Simulation summary

compound	symmetry	theory	formation energy [eV per atom]
Pd2SrAs2	P4/nmm	PBEsol	-0.80